First-principles data

BaLa2Mg (P4mm)
functional: r²SCAN
J_s: 0.061 T
DOS spin polarization at E_F: 3 %

IrPdCuGa (F-43m)
functional: r²SCAN
ω_p: 5.45 eV
v_F,rms: 6.60 ×10⁵ m/s
ρλ: 13.2 ×10⁻¹⁶ Ω m²

Sr2Zn3Sn (Fmmm, No. 69)
functional: r²SCAN
atomic volume: 26.4 Å3/atom

LiErP4O12 (C2/c, No. 15)
functional: r²SCAN
number of electrons in occupied 5d states per Er atom: 1.1
VBM-referenced center of mass of the occupied Er 5d partial DOS: -3.32 eV
number of electrons in occupied 3p states per P atom: 1.1
VBM-referenced center of mass of the occupied P 3p partial DOS: -5.46 eV
number of electrons in occupied 2p states per O atom: 5.0
VBM-referenced center of mass of the occupied O 2p partial DOS: -2.60 eV

ScMg2Rh2 (Cmmm, No. 65)
functional: r²SCAN
minimum magnesium–rhodium bond distance d_min: 2.69 Å
minimum scandium–rhodium bond distance d_min: 2.74 Å

Rb3TaCl7 (P4/mbm, No. 127)
functional: r2SCAN+rVV10
distance to the convex hull: 46 meV atom⁻¹
E_coh: 3.82 eV per atom
mass density: 3.45 g cm⁻³
formation energy with SOC: -2.002 eV per atom

Fe2CoZnC (C2/m, No. 12)
functional: r²SCAN
zz component of the Zn electric-field-gradient tensor in its principal axis system: 0.73 ×10²¹ V/m²
EFG asymmetry parameter η at the Zn site: 0.01
absolute value of eQV_zz/h at the zinc nucleus: 2.16 MHz
max. NQR freq. (Zn): 0.647 MHz
zz component of the C electric-field-gradient tensor in its principal axis system: -0.14 ×10²¹ V/m²
EFG asymmetry parameter η at the C site: 0.36

CuZnSe2 (R3m, No. 160)
functional: r²SCAN
real part ε_1 of the complex permittivity for 633 nm light: 0.22
optical dielectric constant (imaginary part, 633 nm): 0.75